Within SOGGA, a Ga_Si center in SrZnSi (P6_3/mmc, No. 194) (substitution level 1/8) (remark: doubtful: it includes the strain energy of another functional's geometry) is found to have an energy of substitution of 0.48 eV.

Within r2SCAN+SOC, a Si_Al center in TiTa2AlC2 (P6_3/mmc, No. 194) (substitution level 1/8) (remark: doubtful: it includes the strain energy of another functional's geometry) is found to have an energy of substitution of 0.32 eV.

A Ga_Zn center in Zn2AlNO2 (Cmc2_1, No. 36) (substitution level 1/12) was studied in DFT-PBEsol, where its energy of substitution equals 0.46 eV.

As substituting for Sb in Ti6CSb (R-3) (1 in 4) was studied in DFT-PBEsol, where its energy of substitution equals -0.27 eV.

Within PET-OMat-S (machine-learned potential), a Cr_Fe center in Fe2PtPdSi2 (P4mm, No. 99) (substitution level 1/8) is found to have an energy of substitution of 0.60 eV.

Within optB88-vdW, an Al_Zn center (next to 4 Au, 4 Ir and 6 Zn) in Ir2AuZn3 (P4/mmm, No. 123) (substitution level 1/12) (remark: doubtful: it includes the strain energy of another functional's geometry) is found to have an energy of substitution of -1.25 eV.

Within PET-MAD-S 1.6 (machine-learned potential), a Hf_Y center in Y2Au3Ga4Al (C222, No. 21) (substitution level 1/6) is found to have an energy of substitution of 2.11 eV.

Within r2SCAN+D3(BJ), a Se_Ta center (site 2 of 2) in 6R-tantalum(IV) sulfide (substitution level 1/8) is found to have an energy of substitution of 4.88 eV.

Within DFT (LDA), an Al_Si center in Hg2SiTe4 (I-4, No. 82) (substitution level 1/5) is found to have an energy of substitution of -0.61 eV.

Within DFT-PBEsol, an Au_Al center in Cu3Al (Pmmn, No. 59) (substitution level 1/8) is found to have an energy of substitution of 0.76 eV.

A Lu_Mo center in MoP (molybdenum phosphide) (P3m1, No. 156) (substitution level 1/18) was studied in r2SCAN+rVV10+SOC (remark: doubtful: it includes the strain energy of another functional's geometry), where its energy of substitution equals -0.21 eV.

Within r2SCAN+D4, a Sb_S center (next to 2 Ba, 3 K and 1 Th) in K2BaThS4 (P2/m, No. 10) (substitution level 1/16) is found to have an energy of substitution of 3.89 eV.